First-principles data

compound; space group; functional; ⟨d⟩ from the Ru site to its 6 NNs [Å]
RuAg₂CuO₄; P2/m, No. 10; r2SCAN meta-GGA; 1.989
RuPd₂NiSi₄; Pm, No. 6; r2SCAN meta-GGA; 2.464
NiRuGe₂; P2₁/m, No. 11; r2SCAN meta-GGA; 2.516
Ru₂Ge₃; C2/c, No. 15; r2SCAN meta-GGA; 2.461